DD-PBE0 on HSE06 geometries run on zincblende indium phosphide in F-43m, Se-vacancy pair (SeP–VP), charge +1, spin 1/2, about C1 symmetry, nucleus: P with 4 In at 2.54 to 2.57 Å, 6.46 Å from the atom with the most spin (remark: this charge is never the stable one; the isotropic part lacks core polarization) finished: isotropic ³¹P hyperfine coupling a = 134 MHz, axial ³¹P hyperfine coupling b (A∥ = a + 2b) = 17.8 MHz
PBEsol on HSE06 geometries run on zinc-blende GaP in F-43m, Hf on Ga's site, charge 0, spin 1/2, about D2 symmetry, nucleus: P with 4 Ga at 2.35 to 2.36 Å, 5.99 Å from the atom with the most spin, mean of 4 alike (remark: the isotropic part lacks core polarization; in a test radical the isotropic part was over 25% off the all-electron value) finished: isotropic ³¹P hyperfine coupling a = 14.3 MHz, axial ³¹P hyperfine coupling b (A∥ = a + 2b) = 1.71 MHz
PBEsol on HSE06 geometries run on 4H-SiC in P63mc, Cl on C's site next to P on Si's site, 4H polytype, charge +1, spin 1/2, on the hexagonal site of C and the hexagonal site of Si, about Cs symmetry, nucleus: P with 3 C at 1.81 Å and 3 Si at 2.47 Å, part of the defect, 4.25 Å from the atom with the most spin (remark: rough, as it's sensitive to the k-mesh; the isotropic part lacks core polarization; in a test radical the isotropic part was over 25% off the all-electron value) finished: isotropic ³¹P hyperfine coupling a = 10.2 MHz, axial ³¹P hyperfine coupling b (A∥ = a + 2b) = 0.11 MHz
r2SCAN on HSE06 geometries run on disilicon dinitride oxide in Cmc2_1, F-P pair (FO–PSi), charge +1, spin 1/2, about C1 symmetry, nucleus: P with 3 N at 1.64 to 1.65 Å, part of the defect and with the most spin (remark: the isotropic part lacks core polarization) finished: isotropic ³¹P hyperfine coupling a = 1894 MHz, axial ³¹P hyperfine coupling b (A∥ = a + 2b) = 174 MHz